Simulation summary

formula, space group, system, functional, remark, result
Sc2Fe3Si5, P4/mnc, -, DFT-r2SCAN, the magnetic order is undecided, max. atomic moment 0.43 Bohr magnetons; volume magnetization μ_0M 0.00 T; magnitude of the spin polarization at the Fermi level 0.0 %; magnetic energy difference ΔE = E_other − E_FM (lowest-energy other order) -4 meV per magnetic atom
Ba2CuS2Br2, I4/mmm, -, r2SCAN+rVV10, -, volumetric mass density 4.94 g/cc; ΔE vs. competing phases 4 meV/atom; cohesive energy 4.41 eV atom⁻¹; electronic density of states at the Fermi level N(E_F) 0.16 per eV per atom
NiHfSe2, P3m1, -, DFT-HSE06, -, calculated E_g (direct) 1.04 eV
SrMgH4, Cmc21, -, DFT-HSE06, -, electronic dielectric constant 3.78; minimum optical phonon frequency at q = 0 82 cm-1; highest phonon frequency at Γ with the non-analytical term correction 1440 cm-1
GeIBr, Pnma, -, r2SCAN+rVV10, -, average volume per atom 32.4 Å3/atom
CaBeZnAs2, P3m1, -, DFT-r2SCAN, -, average volume per atom 19.4 Å3/atom
KCd4SbP2, R-3m, -, DFT-HSE06, -, calculated E_g (direct) 0.40 eV
K4LiNb3O10, P63mc, -, DFT-HSE06, -, calculated E_g (direct) 4.38 eV
Li3Ge4Br11, C2/m, -, DFT-HSE06, -, calculated energy gap 3.29 eV
Cs2KBi, F-43m, element: K, "PBEsol, harmonic", -, "lowest ω_opt(Γ) (PBEsol, negative if imaginary) 40 cm-1; PBEsol maximum zone-center phonon frequency without the nonanalytic term 90 cm-1; lowest cell-doubling zone-boundary phonon frequency from PBEsol (imaginary frequencies given as negative) 6 cm-1; most negative phonon frequency (PBEsol, 0 if no imaginary modes) 0 cm-1; maximum phonon frequency (PBEsol) 97 cm-1; centroid of the PBEsol phonon density of states 56 cm-1"
Ac3Th, P4/mmm, -, anisotropic Eliashberg theory in PBEsol, -, anisotropic Eliashberg T_c 6.8 K
SrZn2Sn2, I4/mmm, -, DFT-PBEsol, -, net spin moment 0.00 Bohr magnetons per atom
BaSrO2, P63/mmc, -, "a calculation of effective masses (r2SCAN on HSE06's structure, without spin-orbit coupling)", -, absolute VBM offset between spin channels 0.00 eV
BaMg4Ge3, P4/mmm, -, DFT-r2SCAN, -, net spin moment 0.00 Bohr magnetons per atom
Cu2NiGaO6, R3, -, r2SCAN+U, -, average volume per atom 9.4 Å3/atom
Ac3Ir, C2/m, -, linear response in PBEsol, -, λ 0.61